Q: What does r2SCAN meta-GGA give for the (11$\bar{2}$0) facet of Y$_3$Zr$_3$CuTe$_2$ [P$\bar{6}$2m] (terminated by 2 Zr over CuTe$_2$)?
A: The work function is 3.11 eV.

Q: What does r2SCAN meta-GGA give for the (100) facet of MnCo$_5$Al$_6$ [Cmmm] (terminated by MnCo$_5$Al$_6$ over MnCo$_5$Al$_6$)?
A: The work function is 4.80 eV.

Task: estimate the r2SCAN meta-GGA result for the (131) facet of Sc$_6$GeTe$_3$Se$_2$ [C2/m] (terminated by Sc over Sc$_4$GeTe$_3$Se$_2$).
Answer: work function 3.38 eV

Task: estimate the r2SCAN meta-GGA result for the (10$\bar{1}$0) facet of Nb$_3$Se$_4$ [P6$_3$/m] (terminated by Nb over Se).
Answer: work function 3.61 eV

Q: What does r2SCAN meta-GGA give for the (100) facet of B2 LaIn (terminated by In over La)?
A: The work function is 4.10 eV.

Q: What does r2SCAN meta-GGA give for the (100) facet of oP10-FeB$_4$ (terminated by half a layer of Fe over B)?
A: The work function is 5.09 eV.

Task: estimate the r2SCAN meta-GGA result for the (101) facet of Ag$_2$Te$_2$O$_7$ [Imma] (terminated by half a layer of O over 2 O and 2 O).
Answer: work function 6.95 eV

Q: What does r2SCAN meta-GGA give for the (001) surface of Sc8As4Se3 [C2/m] (ending in Sc4AsSe3 over Sc4As3)?
A: The work function is 3.25 eV.

Q: What does r2SCAN meta-GGA give for the (110) facet of CaCo$_2$Ga$_3$ [Cmcm] (terminated by Ga over Ca)?
A: The work function is 3.78 eV.

Task: estimate the r2SCAN meta-GGA result for the (100) facet of Y$_4$Ge$_3$ [I$\bar{4}$3d] (terminated by 2 Y over 2 Ge).
Answer: work function 3.15 eV

Task: estimate the r2SCAN meta-GGA result for the (130) facet of Y$_3$GaO [Cmcm] (terminated by Ga over Y).
Answer: work function 3.22 eV

Task: estimate the r2SCAN meta-GGA result for the (101) facet of U$_4$Al$_7$Si$_5$ [I4/mmm] (terminated by Al$_2$Si$_2$ over 2 Al).
Answer: work function 4.64 eV

Task: estimate the r2SCAN meta-GGA result for the (110) facet of Sc$_2$Ir$_5$SiB$_2$ [P4/mbm] (terminated by half a layer of Si over ScIr$_2$).
Answer: work function 4.51 eV

Q: What does r2SCAN meta-GGA give for the (100) surface of BaGe5 [Imma] (ending in BaGe5 over BaGe5)?
A: The work function is 4.02 eV.

Task: estimate the r2SCAN meta-GGA result for the (100) facet of tetragonal Ru$_2$Sn$_3$ (terminated by Sn over Sn and 2 Ru).
Answer: work function 4.42 eV

Q: What does r2SCAN+rVV10 give for the (100) facet of AgIn$_3$As$_2$Te$_2$ [P$\bar{4}$m2] (terminated by AgInAsTe over In$_2$AsTe)?
A: The work function is 4.87 eV.

Task: estimate the r2SCAN meta-GGA result for the (100) surface of ErZn12 [I4/mmm] (ending in Zn over Zn and 4 Zn).
Answer: work function 4.26 eV

Q: What does r2SCAN meta-GGA give for the (110) facet of YNi$_4$Al$_8$ [I4/mmm] (terminated by YNi$_2$ over 2 Al)?
A: The work function is 3.20 eV.

Task: estimate the r2SCAN meta-GGA result for the (110) surface of LuNi4Au [F-43m] (ending in half a plane of Ni over LuNi2Au).
Answer: work function 3.95 eV

Q: What does r2SCAN meta-GGA give for the (100) facet of cubic Laves phase LaRh$_2$ (terminated by half a layer of Rh over La)?
A: The work function is 3.29 eV.

Task: estimate the r2SCAN meta-GGA result for the (001) surface of Sr5Si3 [I4/mcm] (ending in 2 Sr over SrSi2).
Answer: work function 2.87 eV

Task: estimate the r2SCAN meta-GGA result for the (001) facet of LaCoC$_2$ [Cc] (terminated by La over C).
Answer: work function 2.41 eV

Q: What does r2SCAN meta-GGA give for the (110) facet of SrPdSi [P2$_1$3] (terminated by Sr over SrPdSi)?
A: The work function is 2.53 eV.

Task: estimate the r2SCAN meta-GGA result for the (021) surface of Zr2ZnN [Cmcm] (ending in ZrZn over N).
Answer: work function 3.77 eV

Q: What does r2SCAN meta-GGA give for the (101) facet of LaPtAl [Pnma] (terminated by La over Pt)?
A: The work function is 2.47 eV.

Q: What does r2SCAN meta-GGA give for the (001) surface of ScTiCu4Ga2 [P4/mmm] (ending in 2 Cu over TiGa)?
A: The work function is 4.61 eV.

Task: estimate the r2SCAN meta-GGA result for a tetragonal ErCu4Al8(101) slab [I4/mmm] (Al termination above ErCu2Al2).
Answer: work function 4.12 eV

Task: estimate the r2SCAN meta-GGA result for the (011) facet of Cu$_7$Ag [Pmmm] (terminated by Cu over Cu and Ag).
Answer: work function 4.46 eV

Task: estimate the r2SCAN meta-GGA result for the (001) facet of CaIr$_2$Si$_2$ [I4/mmm] (terminated by Si over 2 Ir).
Answer: work function 4.84 eV

Task: estimate the r2SCAN meta-GGA result for the (111) facet of Cr$_{23}$C$_6$ [Fm$\bar{3}$m] (terminated by 3 Cr over 3 Cr and 3 C).
Answer: work function 4.04 eV

Q: What does r2SCAN meta-GGA give for the (111) facet of AuBe5-type LuCu$_5$ (terminated by Cu over Cu and Lu)?
A: The work function is 4.43 eV.

Task: estimate the r2SCAN meta-GGA result for the (103) surface of Gd2BiO2 [I4/mmm] (ending in O over Gd2Bi).
Answer: work function 3.32 eV